Simulation summary

polar o-ZrO2 with 6.25% of the cations replaced by Sc and 1.56% of the O sites left vacant as compensation, stress-free cell, one SQS of composition Zr30Sc2O63, uniform +P to -P reversal, polar ↔ spacer layers by r2SCAN+rVV10 (remark: this method missed its lab check; real films switch at far lower fields) => intrinsic Ec from the steepest slope of the path (forward) 8.5 MV/cm, intrinsic coercive field from the maximum slope of the switching path, backward 7.3 MV/cm
wurtzite Al0.67Sc0.33N with 16.7% La on the cation sublattice, zero external stress, single Al24Sc16La8N48 SQS cell, concerted ferroelectric switching via layered hexagonal geometry by LDA (remark: the same calculation in r2SCAN+rVV10 missed its lab check; real films switch at far lower fields) => intrinsic Ec from the steepest slope of the path (forward) 20.0 MV/cm, intrinsic coercive field from the maximum slope of the switching path, backward 21.4 MV/cm